- 1T-chromium ditelluride: TPSS DOS within ~0.2 eV of EF 0.484 states/eV per atom, average electron speed at the Fermi level 5.561 10⁵ m/s, spin polarization near EF 38.64 %, largest local magnetic moment (spin contribution) 2.851 Bohr magnetons
- potarite (PdHg) [P4/mmm], +3% shear strain between [100] and [001]: DFT (LDA) DOS within ~0.2 eV of EF 0.265 states/eV per atom, average electron speed at the Fermi level 10.06 10⁵ m/s, E_strain 3.891 meV per atom, shear component of the stress tensor 2.425 GPa
- intermetallic YV₂Ru₃ [P4/mmm], at 6 GPa: DFT (PBEsol) DOS within ~0.2 eV of EF 0.892 states/eV per atom
- TaTiMoPd [P4mm], +3% shear strain between [100] and [001]: DFT (PBEsol) DOS within ~0.2 eV of EF 0.779 states/eV per atom, average electron speed at the Fermi level 3.453 10⁵ m/s, E_strain 2.711 meV per atom, shear component of the stress tensor 1.835 GPa
- thallium lithium manganese hydride (Tl₂LiMnH₆) [P-3m1], at 2 GPa: DFT (LDA) DOS within ~0.2 eV of EF 0.315 states/eV per atom, spin polarization near EF -87.85 %, largest local magnetic moment (spin contribution) 1.492 Bohr magnetons, magnetocrystalline anisotropy per atom (positive favours an easy axis over an easy plane) -0.028 meV per atom, uniaxial magnetocrystalline anisotropy constant Ku (positive for easy axis) -0.445 MJ/m³, local orbital moment on the most magnetic species 0.005 Bohr magnetons
- Cu7Fe [Fm-3m]: PBEsol+SOC (remark: not the ground state) DOS within ~0.2 eV of EF 0.903 states/eV per atom, largest local magnetic moment (spin contribution) 2.450 Bohr magnetons, max. abs. orbital moment on a single atom 0.117 Bohr magnetons
- intermetallic Ti₃Co₄Ag [P3m1]: DFT (r2SCAN) DOS within ~0.2 eV of EF 0.848 states/eV per atom, spin polarization near EF -32.02 %, largest local magnetic moment (spin contribution) 1.954 Bohr magnetons
- Co3Ag7 [C2/m], on the lattice of Co3Pt7: DFT (PBEsol) DOS within ~0.2 eV of EF 1.071 states/eV per atom, spin polarization near EF -72.30 %, largest local magnetic moment (spin contribution) 1.663 Bohr magnetons
- Hf₃Mo₂C₃N₂ [I4/mmm]: hybrid DFT (HSE06) DOS within ~0.2 eV of EF 0.338 states/eV per atom
- TaTi₃C₂Si₂ [Pmm2], at 9 GPa: DFT (PBEsol) (remark: doubtful: the average over energy may be far from the value at the Fermi level itself, and can even change the other way) DOS within ~0.2 eV of EF 0.537 states/eV per atom
- In₂AlN₂Sb [P-3m1]: DFT (r2SCAN) DOS within ~0.2 eV of EF 0.166 states/eV per atom
- intermetallic YbPd₂Pt [P4/mmm], +1.6% biaxial strain in the (001) plane: LDA+SOC (remark: doubtful: the average over energy may be far from the value at the Fermi level itself, and can even change the other way) DOS within ~0.2 eV of EF 4.338 states/eV per atom
- intermetallic UNi₂In [Fm-3m], +3.6% biaxial strain in the (001) plane: BEEF-vdW DOS within ~0.2 eV of EF 1.875 states/eV per atom, average electron speed at the Fermi level 1.469 10⁵ m/s, E_strain 28.56 meV per atom, mean in-plane stress σ∥ (positive = tensile) 7.141 GPa
- Ba2IrNiCd4 [Amm2]: DFT (PBEsol) DOS within ~0.2 eV of EF 0.555 states/eV per atom
- intermetallic CrAu₃ [Pm-3m], -1% biaxial strain in the (001) plane: DFT (r2SCAN) DOS within ~0.2 eV of EF 0.334 states/eV per atom, average electron speed at the Fermi level 6.690 10⁵ m/s, spin polarization near EF -13.81 %, largest local magnetic moment (spin contribution) 4.058 Bohr magnetons, local orbital moment on the most magnetic species -0.026 Bohr magnetons, E_strain 1.258 meV per atom
- intermetallic CeSn [Pm-3m]: PBEsol+SOC DOS within ~0.2 eV of EF 3.883 states/eV per atom, largest local magnetic moment (spin contribution) 0.876 Bohr magnetons, max. abs. orbital moment on a single atom 0.521 Bohr magnetons, relative energy vs. the I41/amd polymorph 72.18 meV per atom